According to r²SCAN+rVV10, CsBa6Ti3Ru2O18 (P-3m1, #164) has a formation energy per atom of -2.77 eV/atom.

According to r²SCAN+rVV10, the copper niobium selenide CuNb4Se8 (C2/m, #12) has a density ρ of 6.63 g cm⁻³, an energy relative to competing phases of 15 meV/atom, a cohesive energy E_c of 4.97 eV/atom and a DOS at the Fermi level of 0.47 per eV per atom.

At the r2SCAN level, DyRuBeB (P212121) shows a density ρ of 8.88 g cm⁻³, an energy relative to competing phases of 27 meV/atom and a DOS at the Fermi level of 0.06 per eV per atom.

According to r2SCAN, the iron aluminum boride Fe3Al2B2 (Cmmm, #65) (remark: the magnetic order is undecided) has a magnetic moment of 0.00 μB per atom.

At the r2SCAN level, the Mg-Cu compound Mg2Cu (Fddd, #70) shows a bulk elastic modulus of 62 GPa.

At the r2SCAN level, LiW8Si16N32 (Cm, #8) shows a volume of 10.9 Å3/atom.

At the r2SCAN level, Hf5Ge3 (P63/mcm) shows a magnetic moment of 0.00 μB per atom.

At the r2SCAN level, Ba2Sr2Be2(CN2)3N2 (P4/mbm, #127) shows a formation energy per atom of -1.00 eV/atom.

According to r2SCAN, the tungsten molybdenum nitride WMo35N19 (Cm, #8) has an energy relative to competing phases of 23 meV/atom and a DOS at the Fermi level of 0.45 per eV per atom.

At the RPBE level, ε-Ni3N(11-21) surface shows an E_ads(H) from RPBE of -0.68 eV.

According to PBEsol, the cesium vanadium telluride Cs3VTe4 (Pnma, #62) has a calculated E_g^dir of 0.91 eV.

At the r2SCAN level, Ti7TaN8 (Fm-3m) shows a magnetic moment of 0.00 μB per atom.

According to r2SCAN, the (10-10) facet of La-Ni-Rh-Zn compound La3Ni2RhZn3 (P-62m, #189) (spin-paired calculation) has an E_surf of 1.07 J/m2.

At the r2SCAN level, the (110) facet of manganese osmium silicide Mn2Os3Si (Immm, #71) shows an E_surf of 3.01 J/m2.

According to r²SCAN+rVV10, Ge3Ir2Te3 (R-3, #148) has an energy relative to competing phases of 36 meV/atom.

At the r2SCAN level, the lithium magnesium hafnium nitride Li2MgHf2N4 (R-3m, #166) shows a volume of 10.5 Å3/atom.

At the r2SCAN level, BaLuHO2 (P31, #144) shows a calculated E_g^dir of 3.98 eV.

According to r2SCAN, the (301) facet of Co-Sn compound CoSn2 (I4/mcm, #140) has a workfunction of 4.31 eV.

At the a hydrogen-like model (on r²SCAN+rVV10's band mass) level, a tellurium atom occupying an arsenic lattice site in CuAu-ordered InAlAs2 (P-4m2, #115) (remark: a hydrogen-like estimate) shows a deepest defect transition level measured from the nearer of the VBM and CBM (HSE06) of 0.01 eV and an ionisation energy of the Te donor (E_CBM − E_D) from HSE06 of 0.01 eV.

According to r²SCAN+rVV10, SbTeSe (C2/m, #12) has a volume of 30.6 Å3/atom.

At the HSE06 level, As2Te2S (R-3m) shows a calculated bandgap of 0.96 eV.

According to HSEsol, the barium strontium copper oxide BaSrCu4O4 (I-4m2, #119) has a calculated E_g^dir of 2.86 eV, a calculated electronic band gap E_g with SOC included of 2.80 eV, a density ρ of 5.95 g cm⁻³ and an energy relative to competing phases of 9 meV/atom.

According to r²SCAN+U, LiNiSi2O6 (P21/c, #14) has a shear modulus of elasticity of 55 GPa and a tensile modulus of 138 GPa.

According to HSE06+D3, the gallium aluminum telluride GaAl3Te4 (R-3m, #166) has a calculated bandgap of 0.62 eV.

According to HSE06, TlS (C2/c) has a calculated bandgap of 1.21 eV. In experiments on TlS (I4/mcm), the band gap is 0.9 eV.

According to r2SCAN, the (0001) surface of Ni7Zn6Ge2 (R-3m) (slab: large) has a r2SCAN-calculated hydrogen adsorption energy ΔE_H of -0.09 eV, a CO adsorption energy using the regularized-restored SCAN (r²SCAN) functional of -1.03 eV and a r2SCAN adsorption energy of H relative to that of CO of 0.95 eV.

At the r2SCAN level, the (001) facet of magnesium aluminum hafnium nitride MgAlHf2N4 (P4/mmm, #123) shows an E_surf of 1.51 J/m2.

At the HSE06 level, BiInO4 (P-421m) shows a calculated bandgap of 0.80 eV.

At the r2SCAN level, the potassium scandium sulfide KSc4S6 (P2/m, #10) (spin-paired calculation) shows a formation energy per atom of -2.12 eV/atom.

At the r²SCAN+rVV10 level, the strontium ytterbium arsenide Sr3Yb2As3 (P63/mcm, #193) shows a density ρ of 6.13 g cm⁻³, an energy relative to competing phases of 65 meV/atom and a cohesive energy E_c of 3.69 eV/atom.

According to HSE06, Be2Si3CN4 (P21) has a calculated bandgap of 5.08 eV.

According to r2SCAN, the silver iron chromium selenide Ag2FeCrSe4 (R3m, #160) has a volume of 21.3 Å3/atom.